formula  space group  case  functional  result
TaCo₂Si₂  #139  +2.4% biaxial strain parallel to (100)  SG4  density of states within about 0.2 eV of the Fermi level 0.487 states/eV per atom; energy relative to the unstrained cell 15.99 meV/atom; mean in-plane stress, positive in tension 8.349 GPa
ZnCaSi  #187  -  HISS  theoretical band gap 0.00 eV